Simulation summary

formula; system; functional; remark; result
an antiparallel bilayer of SnSe2 on GaSe sliding from AbbA BaC to AbbA CbA stacking; sites lettered from the bottom, anions in capitals, strained to a common lattice; LDA; not checked against measurements; "lattice constant a 3.736 Å; electrostatic potential step change (top − bottom, in vacuum) 16.6 mV; half the magnitude of the change in 2D out-of-plane polarization on switching 0.073 pC/m; sliding barrier (out of AbbA CbA stacking) 23.14 meV per unit cell; sliding barrier per area (out of AbbA CbA stacking) 1.914 meV/Å²; sliding barrier (out of AbbA BaC stacking) 13.66 meV per unit cell"
gas-phase reaction Al(iPr-amd)I2 → Al(CH3)I2 + CH3CH(CH3)NCNCH(CH3)CH3; iPr-amd: N,N'-diisopropylacetamidinate; ωB97M(2)//PBE0-D3(BJ); not checked against measurements; reaction enthalpy at 298 K 288.1 kJ mol⁻¹
gaseous [Cu(iPr-amd)]2; name: (N,N'-diisopropylacetamidinato)copper dimer; binary-encounter-Bethe (BEB) theory on Hartree-Fock orbitals with an ωB97M-V threshold; "not checked against measurements; its ionization threshold is unsure; Hartree-Fock's electronic state may differ from DFT's"; "k_ion (Maxwellian electrons, kBT = 2 eV) 1.5e-15 m³/s; k_ion (Maxwellian electrons, kBT = 3 eV) 9.7e-15 m³/s; k_ion (Maxwellian electrons, kBT = 5 eV) 6e-14 m³/s; k_ion (Maxwellian electrons, kBT = 10 eV) 3.2e-13 m³/s"
ScF3(100) at its sixfold site; reaction Sc(CH3)* + F* + CH4(g) → Sc(CH3)2* + HF(g) at a top Sc atom (originally bonded to 6 F), 1.62 nm² cell; rev-vdW-DF2//r2SCAN+rVV10; not checked against measurements; reaction energy of the ligand uptake step 2.96 eV